DFT results

Formula & Symmetry & Theory & Result \\
\hline
Ni3Y3Si & No. 12 & r2SCAN & cell volume per atom 19 Å3/atom \\
Ag2PdY & No. 63 & r2SCAN & unscreened intraband plasma energy 4.30 eV; smallest principal value of unscreened ħω_p 3.01 eV; lowest bulk plasmon energy 7.85 eV; −ε1/ε2 at 633 nm 0.53; αs (opaque sample) 38 %; visible light transmission (VLT) through a 10 nm film 35 % \\